Calculations on InB$_{3}$N$_{2}$P$_{2}$ (Pmm2) ((010) biaxial strain, ε = -1.5%) with r²SCAN+rVV10 yield a maximum first-shell N–neighbour separation r$_{max}$ of 1.650 Å and a lattice strain Δd/d$_{0}$ of the (010) planes of 0.236 %.
With HSE12s, we obtain for C$_{7}$H$_{3}$F$_{2}$As (P2$_{1}$/m) (pressure: 2 GPa) a CBM effective mass of 2.09 m_0.
With DFT (r2SCAN), we obtain for Ni6InSb (P4/mmm) a ΔE$_{f}$ of -0.1 eV atom⁻¹.
With WC, we obtain for Y$_{2}$PdZn (P4/mmm) a density of states within about 0.2 eV of the Fermi energy of 0.642 states/eV per atom and an avg. Fermi velocity v$_{F}$ of 4.387 10⁵ m/s.
Calculations on Au$_{3}$NbS$_{3}$Se (R3m) with DFT (r2SCAN) yield an elastic stiffness constant C$_{13}$ of 28.36 GPa, an elastic stiffness constant C$_{33}$ of 54.67 GPa, an elastic stiffness constant C$_{44}$ of 25.05 GPa, a Hill-averaged Poisson ratio of 0.281, a longitudinal sound velocity v$_{l}$ (polycrystalline) of 3.049 km/s and a transverse acoustic velocity v$_{T}$ in polycrystalline form of 1.682 km/s.
With DFT (r2SCAN), we obtain for Au$_{2}$CuIn$_{4}$ (C2/m) (pressure: 1 GPa) a cell parameter along the b axis of 4.343 Å, a unit-cell parameter c of 5.647 Å, a calculated density of 10.46 g cm⁻³, an average nearest-neighbor distance of 2.680 Å and an Au-site bond length averaged over the 10 nearest neighbours of 2.895 Å.
Calculations on Mg$_{3}$Sc$_{2}$Co$_{2}$ (C2/m) with DFT (r2SCAN) yield a density of states within about 0.2 eV of the Fermi energy of 0.627 states/eV per atom.
Calculations on HfV$_{2}$Se$_{6}$ (C2/m) with r²SCAN+rVV10 yield a calculated density of 6.281 g cm⁻³, an average nearest-neighbor distance of 2.516 Å, a lattice parameter along the a axis of 13.82 Å, a cell parameter along the b axis of 3.520 Å, a unit-cell parameter c of 8.660 Å and a conventional unit-cell parameter β of 108.8 degrees.
Calculations on FeGe$_{2}$ (P4$_{2}$/mnm) with DFT (PBEsol) (remark: without LO-TO splitting) yield a highest phonon wavenumber at q = 0 (without LO–TO splitting) of 358 cm⁻¹.
Calculations on Ti$_{3}$Ta$_{5}$ (P4/mmm) with DFT (PBEsol) (remark: doubtful) yield an extinction coefficient k at 589 nm of 2.466.
With hybrid DFT (HSE06), we obtain for Cs$_{2}$NaNF$_{6}$ (Fm$\bar{3}$m) a theoretical E$_{gap}$ of 4.2 eV.
With r²SCAN-L, we obtain for Au$_{5}$Ge (R32) a density of states within about 0.2 eV of the Fermi energy of 0.284 states/eV per atom.